{"formula": "CrSO4", "sg": "Cmcm", "xc": "r2SCAN+U shifted to the HSE06 gap", "RI (long-wavelength limit)": 1.70, "high-frequency dielectric constant": 2.87, "index of refraction n for 589 nm light": 1.72, "birefringence in the long-wavelength limit": 0.029, "optical anisotropy Δn (589 nm)": 0.032, "Abbe's number": 29}
{"formula": "ordered Sr0.5Ca0.5SnAs", "sg": "P4mm", "xc": "r2SCAN+rVV10", "Sr 4d partial density of states at the Fermi level per eV per Sr atom": 0.11, "Ca 3d partial density of states at the Fermi level per eV per Ca atom": 0.088, "Sn 5s partial density of states at the Fermi level per eV per Sn atom": 0.044, "Sn 5p partial density of states at the Fermi level per eV per Sn atom": 0.33, "As 4s partial density of states at the Fermi level per eV per As atom": 0.002, "As 4p partial density of states at the Fermi level per eV per As atom": 0.29}